Calculated properties

r²SCAN run on Ru [P63/mmc], Cu-B pair (Cu on Ru's site and interstitial B), 96-site supercell (remark: not checked against measurements) finished: binding energy (of the most stable configuration found, positive if they attract) = 0.237 eV
RPBE on rescaled r2SCAN geometries run on Cu [Fm3̄m], Mn-Ru complex formed by replacing two Cu atoms with one Mn and one Ru, supercell of 108 sites, pair distance 2.50 Å, ideal sites 2.53 Å apart, 4 shared host neighbours (remark: the same calculation in r2SCAN missed its lab check on indium's pairs in Cu and Ag) finished: binding energy (positive if they attract) = 0.246 eV
RPBE on rescaled r2SCAN geometries run on Mo [Im3̄m], Cu-P complex formed by replacing two Mo atoms with one Cu and one P, supercell of 108 sites, pair distance 2.64 Å, ideal sites 2.73 Å apart, 3 shared host neighbours (remark: the same calculation in r2SCAN missed its lab check on indium's pairs in Cu and Ag; may not be converged with the k-mesh) finished: binding energy (positive if they attract) = -0.052 eV
RPBE on rescaled r2SCAN geometries run on Al1 Ni1 [Pm3̄m], F-O pair (both atoms off-center substitutionals on Ni sites), CsCl type structure, 108-site supercell, 4.70 Å apart, on lattice sites 2.86 Å apart, sharing no host neighbours, F beside 2 Al, O beside 4 Al and 1 Ni (remark: not checked against measurements; may include binding to the vacancies beside the guests; the interaction reaches far, so further shells and periodic images may matter) finished: binding energy (positive if they attract) = -0.327 eV